Simulation summary

compound; symmetry; method; shear modulus [GPa]; Young's modulus [GPa]
AgMg₂AlS₄; Pmn2₁; r2SCAN; 21; 56
NaFe₂Rh₃O₈; P4₃32; r2SCAN+U; 61; 166
Lu₃InO₆; R3̄; r2SCAN; 68; 179
beta-lithium orthovanadate; -; r2SCAN+rVV10; 36; 93
gold diantimonide; Pa3̄; r2SCAN; 30; 79
FeSn2; I4/mcm; r2SCAN; 61; 147
ordered Mg₀.₅Zn₀.₅Sb₂; Pc; r2SCAN; 18; 47
CrRhF₆; R32; r2SCAN+U; 43; 103